r2SCAN with HSE06 band edges + a polaron self-interaction correction predicts that the point defect Zn(Zr) in ordered Hf0.5Zr0.5O2 (P-1) (alloy with ordered site occupancies, growth conditions best suited to forming the defect, μ_Zn − μ_Zn(elemental) = -2.18 eV, μ_Zr − μ_Zr(elemental) = -9.04 eV) (remark: not checked against measurements) has a formation energy with Fermi level at valence band top (charge -1) of 4.91 eV.
r2SCAN+rVV10 gives the reaction O-H* + BCl3 → O-BCl2* + HCl (first ligand exchange) on OH- and H-passivated Si(100)-2×1 with one of each per dimer, lined up on opposite sides of the dimer row (simulation box cross-sectional area: 1.18 nm2) a change in the cell's outward dipole (at the transition state, from the surface before the step) of -0.44 e Å, a Hirshfeld charge of the reacting O atom (at the transition state) of -0.17 e, a Hirshfeld charge of the reacting H atom (at the transition state) of 0.11 e, a Hirshfeld charge of the reacting B atom (at the transition state) of 0.20 e, a Hirshfeld charge of the reacting Cl atom (at the transition state) of -0.19 e and a change in the cell's outward dipole (after the step, with any gaseous product gone, from the surface before the step) of -0.22 e Å.
r2SCAN ΔSCF on r2SCAN+rVV10 geometries predicts that a C atom (in C2H3O2; bonded to 2 O and C) of reacted acetic acid (split into C2H3O2 (on In and Zn) and H (on O)) on bare amorphous InGaZnO4 (coverage 0.86 per nm²) (remark: its lab check passed, but had no case like this; one small patch, and a learned potential made the glass; other products may be lower; less sure, as electrons probably drifted into a level that the hole pulls down) has a core-level C 1s binding energy (from the vacuum level of the adsorbate-free surface, calibrated to one measured line) of 294.73 eV.
r2SCAN-D4/SMD//B3LYP-D4 with 12 explicit outer waters gives [Ni(C2H3N3)(H2O)5]²⁺(aq) ⇌ [Ni(C2H2N3)(H2O)5]⁺(aq) + H⁺(aq) (ligand, in any protonation state: 1,2,4-triazole) (remark: the same calculation in ωB97M-V/SMD missed its lab check; the method's mean absolute error on like measurements is 2.6 log units) a pKa at 25 °C of 3.7.
optB88-vdW//rev-vdW-DF2 gives MoO2Cl adsorbed on the silicon-terminated (112) face of tetragonal MoSi2 already covered with 12.1 oxygen atoms per square nanometer (slab area 1.24 × 10⁻¹⁴ cm² per cell) (remark: the same calculation in rev-vdW-DF2 missed its lab check on clean surfaces; the surface itself rearranges; the layer rearranges into a higher form than its reference, and a lower one may exist; the layer has a lower arrangement that the search missed; may include a further rebuilding of the surface) an adsorption energy (negative if bound) of -1.85 eV and a change in adsorption energy from the clean surface (positive if weaker) of 2.90 eV.
optB88-vdW//r2SCAN+rVV10 predicts that bis(ethylcyclopentadienyl)ruthenium adsorbed on a full inhibitor layer of benzenethiol (bound by PhSH → C6H5* + S* + ½ H2; 1.9 per nm²) on clean Ru(0001) (1.57 nm² of surface per supercell) (remark: not checked against measurements) has a molecular adsorption energy (negative if bound) of -1.01 eV.
optB86b-vdW predicts that a parallel bilayer of BN midway between Ab Bc and Ab Ca stacking (compressed along the stacking direction at 2 GPa, stacking written bottom first, anions in caps) (remark: not checked against measurements; sensitive to the choice of valence shells) has an energy (enthalpy) relative to Ab Bc stacking of 6.92 meV per unit cell and an interlayer spacing between the facing atomic planes of 3.154 Å.
r2SCAN+rVV10 predicts that the reaction N-H* + PH2(tBu) → N-PH2* + isobutane (PH2(tBu) = (tert-butyl)phosphine) on amorphous Si2N2O surface terminated with 1.7 NH2, 3.4 OH and 3.4 NH groups per nm² (1.18 nm² of surface per supercell) (remark: one patch of a glass that a learned potential made; the slab has a lower form) has a H-C distance at the transition state (a bond that the reaction forms) of 1.72 Å, a P-N distance at the transition state (a bond that the reaction forms) of 1.86 Å, a N-H distance at the transition state (a bond that the reaction breaks) of 1.09 Å, a P-C distance at the transition state (a bond that the reaction breaks) of 2.48 Å and a lower bound on the transition state's imaginary frequency of 600 cm-1.
rev-vdW-DF2 predicts that Zn on Sn's site in free-standing monolayer 1T-SnS2 (remark: not checked against measurements) has a formation energy when neutral (from hcp Zn and α-Sn) of 1.33 eV.
PBE0-D3(BJ)//ωB97X-D3(BJ) gives a reaction intermediate of MoI4 + AlH3 → MoHI3 + AlH2I (ligand exchange, gas phase) (triplet, with both the old and the new bonds, off the path) (remark: not checked against measurements) an enthalpy at 298 K relative to the separated reactants of -114.3 kJ/mol.
transition-state theory on r2SCAN+rVV10 with PBEsol's prefactor gives a single Ru adatom on Ir(110) (remark: this method missed its lab check on barriers; the program warned about an electronic state; functionals disagree on its spin; the slab's magnetism may be an artefact; the prefactor is assumed, and may be tenfold off) a rate per path of exchange with a surface atom (25 °C) of 3.7e-07 s⁻¹, a rate per path of exchange with a surface atom (100 °C) of 0.0019 s⁻¹, a rate per path of exchange with a surface atom (250 °C) of 33 s⁻¹ and a rate per path of exchange with a surface atom (400 °C) of 7300 s⁻¹.
r2SCAN+rVV10//rev-vdW-DF2 predicts that SiHF3 on Mo(110) (remark: the same calculation in rev-vdW-DF2 missed its lab check; some starts fell apart, so it may be short-lived) has an adsorption energy (negative if bound) of -0.34 eV and a formation energy (against HF(g), SiH4(g) and H2(g)) of -4.49 eV.